First-principles data

Crystal & Symmetry & Functional & Formation enthalpy [eV/atom] \\
\hline
CdNb$_2$Zr & #131 & SevenNet-l3i5 (machine-learned potential) & 0.1 \\